## bilayer of GaSe-type Ga2SSe (S-Ga-Ga-Se from the bottom) on HfS2 sliding from AbC AbbA to AbC BccB stacking, bottom-up stacking notation, uppercase anions, strained into a commensurate 1×1 cell
LDA results
remark: not checked against measurements; the LDA lacks long-range dispersion
interlayer binding energy (in AbC AbbA stacking): 10.66 meV/Å²